Within HSE06-D3(BJ)//r²SCAN+rVV10 with a ωB97M-V cluster correction, the etch step (*O)3SiF + H2O(g) → (*O)2SiF(OH) + *OH (H2O breaking the Si-O back bond) on SiO2 (amorphous, F coverage 4.1 nm⁻²) (Si center, neighbors before reaction F (1.56 Å), O (1.61 Å), O (1.62 Å) and O (1.64 Å), scission of the 1.62 Å bond, 1.45 nm² cell) (remark: not checked against measurements; one patch of a glass that a learned potential made; one site of one small amorphous model; the surface is metastable, as it has a lower form) is found to have an energy change on adsorption of the intact reactant (negative if bound) of -0.25 eV and a reaction energy from separated reactants to product of -1.02 eV.